{"compound": "ordered Mg₀.₁₂₅Zn₁.₈₇₅SiO₄", "space_group": "#5", "method": "r2SCANh", "volume [Å³ per atom]": 11.2}
{"compound": "Cs1 Sb2 Se4", "space_group": "#2", "method": "r2SCAN+rVV10", "volume [Å³ per atom]": 31.1}